With optB88-vdW, we obtain for SnGe3STe3 in Pm (remark: doubtful: the gap is so narrow that the bands may be inverted) a hole eff. mass (directional harmonic avg.) of 0.161 m_0. With r2SCAN+rVV10, we obtain for Ag2ZnSiS2Se2 in Fmm2 a hole eff. mass (directional harmonic avg.) of 0.713 m_0.